Calculated properties

Formula	Symmetry	Case	Theory	Remark	Result
TiAu2Zn2	Cmcm, #63	(001) slab, 4.3 Å thick film	BEEF-vdW	-	surface energy 0.93 J/m²
RhPdCu6	P4/mmm	neutral Cu vacancy (next to 8 Cu and 4 Pd), 32-atom cell, from the pure elements	SG4	doubtful: it includes the strain energy of another functional's geometry	defect formation energy 1.46 eV
ordered Sn0.5Ge0.5Bi2Te4	-	Sb_Bi center (site 1 of 2) in a sheet, 12.5% Sb-doped	N12-SX	-	ionization potential 4.98 eV
AgCu3	P4/nmm	-	PBEsol	-	energy of formation 0.05 eV per atom
K2NiF4-type Ca2SiO4	I4/mmm, #139	Sc_Ca center, 1 in every 18 substituted	TASK	-	net spin moment of the cell 1 μB; largest spin moment on one atom 0.769 μB
RbO2F2	C2/m, #12	(100) slab, 10.0 Å thick film	LDA	-	density of states within about 0.2 eV of the Fermi level 0.561 states/eV per atom
InGa2N2As	P3m1	neutral As vacancy, 24-atom cell	LDA	-	density of states within about 0.4 eV of the Fermi level 0.235 states/eV per atom
ordered Ba2.5Ca0.5Mg2	P4/mmm, #123	(101) slab, 4.2 Å thick film	HSE06	doubtful: it includes the strain energy of another functional's geometry	surface energy 0.49 J/m²
Ca2AgZn4Ge3	P-4m2	neutral Ge vacancy (5-fold site), 30-atom cell	PBEsol	-	density of states within about 0.4 eV of the Fermi level 0.267 states/eV per atom
Ir4Rh	R-3m, #166	-	HSE06	-	density of states within about 0.2 eV of the Fermi level 0.762 states/eV per atom
LaCoNiAs2	I-4m2	(100) surface, 8.1 Å film	SevenNet-0 (machine-learned potential)	-	surface energy 0.88 J/m²
CrMnAs	P4/nmm, #129	Ti_Mn center, 1 in every 8 substituted	r²SCAN	doubtful: it includes the strain energy of another functional's geometry	substitution energy -0.98 eV
Hf3Se4Te2	C2/m, #12	-	HSE06+D3	-	calculated band gap 0.48 eV
Al5NAs4	Cm	(010) surface, 5.8 Å film	LDA	-	electron affinity 4.84 eV
VW2Si6	C222, #21	neutral C_i center, 36-site supercell, all Δμ = 0 relative to the elemental phases	PBEsol	-	defect formation energy 4.20 eV
InSiTe3	P-31m	sheet, 1 layer	vdW-DF2	-	electron affinity 5.09 eV
delafossite CuAlO2	R-3m, #166	P_Cu center, 1 in every 13 substituted	HSE06	-	lattice constant a 2.848 Å; lattice constant c 17.02 Å; mean distance from the doped site to its 2 nearest neighbours 1.931 Å; change in volume per atom 0.089 %
Cu4Hf2Se5S	Pm	-	PBEsol	-	volume 20.1 Å³ per atom
Ta4Ru	I4/m	(110) surface, 5.1 Å film	r²SCAN+D3(BJ)-ATM	-	density of states within about 0.2 eV of the Fermi level 1.533 states/eV per atom
Ba2ScPd4Sn3	P-4m2, #115	neutral V_Sn center (4-fold site), 30-site supercell, all Δμ = 0 relative to the elemental phases	HSE06	doubtful: it includes the strain energy of another functional's geometry	defect formation energy 3.01 eV
BaMnP	P4/nmm, #129	-	PBEsol	without LO-TO splitting	top optical phonon 390 cm⁻¹
CaCuAl	I4/mmm, #139	neutral Cu_i center, calculated in a cell of 30 atoms	MS-PBEl	-	density of states within about 0.4 eV of the Fermi level 0.355 states/eV per atom
Ni3Sn-type Ni3In	-	(10-10) slab, 9.1 Å thick film	r²SCAN	-	net moment 0.26 μB per atom
L21 Ni2CuSb	-	(110) slab, 6.3 Å thick film	BLYP	-	surface energy 0.72 J/m²
AgSn4	C2/m	neutral Sn vacancy, 30-atom cell, Sn-rich	r²SCAN	-	defect formation energy 0.19 eV
Nb3SiN	Cmcm, #63	-	HSE06	doubtful: the average over energy may be far from the value at the Fermi level itself, and can even change the other way	density of states within about 0.4 eV of the Fermi level 0.338 states/eV per atom
Ti2V2W3	R-3m, #166	(10-11) slab, 7.5 Å thick film	HSE06	-	calculated band gap 0.00 eV
ordered Zn0.375Cd0.625S	Pm, #6	-	HSE06	-	energy of formation -0.80 eV per atom
InBi	P4/nmm, #129	(101) slab, 6.9 Å thick film	HSE12+SOC	-	calculated band gap 0.00 eV
IrPt4Ni7	P-3m1, #164	Co_Ni center (site 1 of 4), 3.57% Co-doped	PBEsol	-	density of states within about 0.4 eV of the Fermi level 1.450 states/eV per atom; spin polarisation near the Fermi level -43.80 %; net spin moment of the cell 21.06 μB; largest spin moment on one atom 1.956 μB
Ni7Al3	C2/m, #12	-	MEAM (force field)	-	volume 11.5 Å³ per atom
Ca2LaRh	Cmcm, #63	-	r²SCAN	-	energy of formation -0.41 eV per atom